Simulation summary

At the LAK on r2SCAN geometries level, an O atom (bonded to 3 In and 1 Ga; 3.10 Å from the defect) at an O vacancy holding two H (charge 0; as two H on metals; the missing O was bonded to 2 In and 1 Zn; nearest metals In at 2.0 Å, In at 2.1 Å, Zn at 2.2 Å, Ga at 2.9 Å and Zn at 3.3 Å) in InGaZnO4 (amorphous, quench rate = 3 K/ps) (remark: such values missed their lab check; a learned potential made the glass) shows a ¹⁷O QCC (C_Q) of 1.87 MHz.